DFT results

Crystal & Symmetry & Theory & Bulk modulus [GPa] \\
\hline
Na$_3$PO$_4$ & Pmn2$_1$ & r²SCAN & 56 \\
DyFeB$_4$ & P2/m & r²SCAN & 205 \\
Sn$_2$Sb$_2$Se$_5$ & P$\bar{3}$m1 & r²SCAN & 28 \\
Sm$_3$Si$_6$N$_{11}$ & P4bm & r²SCAN & 159 \\
Sr$_8$Mn$_7$O$_{22}$ & Cmce & r²SCAN+U & 100 \\
Mn$_3$Sb$_2$S$_6$ & Cmc2$_1$ & r²SCAN+rVV10 & 42 \\
SbSiTe3 & R-3 & r²SCAN+D4 & 23 \\
Mg$_2$Ta$_3$In$_3$Bi$_7$ & P4/nmm & r²SCAN & 33 \\